First-principles data

At the DFT-r2SCAN level, the Mn-Mg-Ga compound Mn₂Mg₅Ga (space group Pbam) shows a formation energy from the elements of 0.01 eV per atom.
According to PET-OMAD-S (machine-learned potential), ordered Sc₄SiNSe₁.₅S₀.₅ (space group C2/m) has a formation energy from the elements of -1.46 eV per atom.
According to DFT-PBEsol, C₈H₉NO (space group P-1) (remark: doubtful: it includes the strain energy of another functional's geometry) has a formation energy from the elements of -0.20 eV per atom.
According to DFT-PBEsol, Ag₄CuAuTa₂Te₈ (space group I-4m2) has a formation energy from the elements of -0.18 eV per atom.